DFT results

Crystal; Space group; System; Method; Theoretical bandgap energy [eV]
β-ZrMo2O8; -; -2.25% uniaxial strain along [001], other dimensions held; r2SCAN+rVV10; 3.4
tetragonal Ru4Al3Ge; P4/mmm; on the lattice of Fe4Al3Ge; PBEsol+SOC; 0.0
tetragonal AlBN2; P-4m2; -; DD-r2SCANH; 5.2
orthorhombic MgCd2S3; Immm; +1.5% shear strain between [010] and [001]; TASK; 1.9
tetragonal MgNiPd2; P4/mmm; -; DFT-r2SCAN; 0.0
trigonal BaLaSi2Ge2; P-3m1; on the lattice of BaLaAl2Ge2; DFT-HSE06; 0.0
rhombohedral Si4GeSn3; R3m; +2% biaxial strain in the (0001) plane, other dimensions held; DFT-PBEsol; 0.0
orthorhombic Y2InTaO7; Ama2; -; DD-r2SCANH+SOC; 5.8